Calculated properties

Within PET-OMat-S (machine-learned potential), trigonal AuNiIn2 in P3m1 (remark: without LO-TO splitting) is found to have a highest Γ-point phonon frequency of 209 cm-1.
tetragonal HgTaNi2 in P4/mmm was studied in SevenNet-l3i5 (machine-learned potential) (remark: without LO-TO splitting), where its highest Γ-point phonon frequency equals 216 cm-1.
rhombohedral La2ScNi9 in R-3m was studied in SevenNet-0 (machine-learned potential) (remark: without LO-TO splitting), where its highest Γ-point phonon frequency equals 304 cm-1.
Within r2SCAN, TiFeNiGa in F-43m (remark: not the ground state; without LO-TO splitting) is found to have a highest Γ-point phonon frequency of 270 cm-1.
Within PET-OMAD-S (machine-learned potential), orthorhombic HgMg2Te3 in Imm2 (remark: without LO-TO splitting) is found to have a highest Γ-point phonon frequency of 246 cm-1.
Within r2SCAN, rhombohedral Li2CsAsI6 in R-3 (remark: without LO-TO splitting) is found to have a highest Γ-point phonon frequency of 247 cm-1.
Within MACE-MPA-0 (machine-learned potential), Co2CuPtRu2Si6 in Pm (remark: doubtful: it relaxed to a cell whose proportions differ from the given one's by over 8%; without LO-TO splitting) is found to have a highest Γ-point phonon frequency of 450 cm-1.
Within PBEsol, Au3Cu3Ga2 in Pmmm (remark: without LO-TO splitting) is found to have a highest Γ-point phonon frequency of 184 cm-1.